Crystal; Case; Theory; Remark; Spin multiplicity M of the ground electronic state
gaseous Co(CH3CH(CH3)O)(tmeda)Cl; tmeda: tetramethylethylenediamine; ωB97M-V//ωB97X-D3(BJ); -; 4
gaseous Co(CH3NC(CH2)NCH3)(Me-amd); Me-amd: N,N'-dimethylacetamidinate; ωB97M-V//ωB97X-D3(BJ); a ground state's spin is unsure; 5